First-principles data

## Ti4Pd7Ge6 (No. 229)
PW91 results
DOS within ~0.4 eV of EF: 0.872 states/eV per atom

## MgMnCo2Ag2 (No. 11), -2.25% uniaxial strain along [001], other dimensions held
DFT (PBEsol) results
DOS within ~0.4 eV of EF: 0.944 states/eV per atom
degree of spin polarisation around EF: -13.64 %
largest single-site spin moment (m_max): 2.634 μ_B
strain-induced change in total energy: 3.270 meV/atom
σ (uniaxial, tension positive): -3.676 GPa